beta-Ga2O3 (C2/m, No. 12), substitutional Li on the Ga site neighboring Li in an interstitial position, charge 0, spin 1/2, on the Ga site with 4 O at a mean 1.84 Å, about C1 symmetry, nucleus: Ga with 6 O at 1.93 to 2.06 Å, 2.0 Å from the atom with the most spin by PBEsol on HSE06 geometries (remark: a lower, rearranged state exists; the isotropic part lacks core polarization) → gallium-69 contact hyperfine constant -56.2 MHz, anisotropic part (A∥ − a_iso)/2 of the ⁶⁹Ga hyperfine interaction 0.28 MHz
GaN (gallium nitride), substitutional Mn on the Ga site neighboring Li in an interstitial position, charge +1, spin 2, about C1 symmetry, nucleus: Ga with 4 N at 1.93 to 1.99 Å, 3.06 Å from the atom with the most spin by PBEsol on HSE06 geometries (remark: the isotropic part lacks core polarization) → gallium-69 contact hyperfine constant 18.3 MHz, anisotropic part (A∥ − a_iso)/2 of the ⁶⁹Ga hyperfine interaction 1.25 MHz
GaAs (gallium arsenide), As on the Ga site neighboring H in an interstitial position, charge 0, spin 1/2, about C3v symmetry, nucleus: Ga with 4 As at 2.45 Å, 6.08 Å from the atom with the most spin, mean of 3 alike by DD-PBE0 on HSE06 geometries (remark: this charge is never the stable one; rough, as it's sensitive to the k-mesh; the isotropic part lacks core polarization) → gallium-69 contact hyperfine constant 11.7 MHz, anisotropic part (A∥ − a_iso)/2 of the ⁶⁹Ga hyperfine interaction 1.36 MHz